Crystal; Space group; Functional; Result
Ca2FeO3Br; P4/nmm; r2SCAN; mean combined spin moment of each Fe atom and the polarization it induces 4.68 Bohr magnetons
Mn2TaAl; Fm-3m; r2SCAN; "Mn 3d orbital occupancy per atom 5.8; DOS-weighted average of E − EF over occupied Mn 3d states -2.48 eV; Ta 5d orbital occupancy per atom 4.2; DOS-weighted average of E − EF over occupied Ta 5d states -2.47 eV; Al 3p orbital occupancy per atom 2.7; DOS-weighted average of E − EF over occupied Al 3p states -3.26 eV"
K2LaPaS4; P2/m; r2SCAN+rVV10; Pa-projected spin moment magnitude from a calculation with spin-orbit coupling 1.14 Bohr magnetons
Ba2V3O9; P21; HSE06; largest sphere-integrated V moment magnitude 0.72 Bohr magnetons